First-principles data

Task: estimate the r2SCAN+rVV10 result for triclinic C6H12Ga4O18P6 (space group P-1, No. 2).
Answer: ratio of bulk modulus to shear modulus 1.60, speed of sound (longitudinal) 5.16 km/s, shear sound velocity 3.01 km/s, Debye sound velocity vD 3.34 km/s, Debye temperature 452 K and minimum lattice thermal conductivity κ_min 1.3 W/(m K)

Q: What does DFT-HSE06 give for monoclinic LaAc2NpO8 (space group P2/m, No. 10)?
A: The calculated smallest valence-to-conduction band separation at the same k-point is 2.31 eV, the calculated energy gap including spin-orbit interaction is 1.91 eV and the calculated minimum direct band gap with spin-orbit coupling is 2.10 eV.

Q: What does DFT-HSE06 give for Ca3EuZr4O12 (space group Pm)?
A: The calculated smallest valence-to-conduction band separation at the same k-point is 1.97 eV.

Q: What does DFT-r2SCAN give for tetragonal Ti4Bi2P (space group I4/mcm, No. 140)?
A: The elastic stiffness constant C11 is 156 GPa, the elastic stiffness constant C12 is 46.5 GPa, the elastic stiffness constant C13 is 56.3 GPa, the elastic stiffness constant C33 is 190 GPa, the elastic stiffness constant C44 is 50.6 GPa and the elastic stiffness constant C66 is 54.0 GPa.

Task: estimate the DFT-r2SCAN result for trigonal Y6MnGe2S14 (space group P3, No. 143).
Answer: elastic stiffness constant C15 1.3 GPa

Q: What does DFT-r2SCAN give for monoclinic NaZr2F8 (space group C2/m, No. 12)?
A: The density of states at the Fermi level is 0.29 per eV per atom.

Task: estimate the DFT-r2SCAN result for MgNi2Al (space group Fm-3m).
Answer: Ni 3d projected DOS at the Fermi level (states/eV per Ni atom) 0.67 and Al 3p projected DOS at the Fermi level (states/eV per Al atom) 0.45

Task: estimate the DFT-r2SCAN result for trigonal Pd7Cu4Au (space group P-3m1, No. 164).
Answer: plasma frequency 3.71 eV, Fermi velocity vF (rms) 3.30 ×10⁵ m/s, ρ0 × λ 14.0 ×10⁻¹⁶ Ω m², plasma frequency along the direction where it is lowest 3.49 eV, maximum plasma energy ħω_p 4.12 eV and figure of merit ρλ along the optimal transport axis 11.8 ×10⁻¹⁶ Ω m²